Calculated properties

PBEsol gives a sheet of YI3 a calculated E_g^dir of 3.110 eV.

LDA gives ordered ZnGe0.5Si0.5N2 [P21] a calculated E_g^dir of 2.889 eV.

HSEsol predicts that ordered CuTa0.5Nb0.5O3 [R3] (under 6 GPa pressure) has a calculated E_g^dir of 1.721 eV.

GW (G0W0 from PBE) gives CaTiO2S [P4/mmm] a calculated E_g^dir of 2.345 eV.

r2SCAN predicts that Li2GeMoO6 [R-3] (under 6 GPa pressure) has a calculated E_g^dir of 2.940 eV.

PBEsol predicts that Li2TaAsO6 [R-3] (on the lattice of Li2TaNbO6) has a calculated E_g^dir of 2.555 eV.

RPBE+D3 gives PbSiCl6 [C2] (uniaxially strained by -1.2% along [100]) a calculated E_g^dir of 3.708 eV.

PBE gives ordered In0.5Al1.5O3 [R3] (+1.5% biaxial strain in (10-10), no Poisson relaxation) a calculated E_g^dir of 3.361 eV.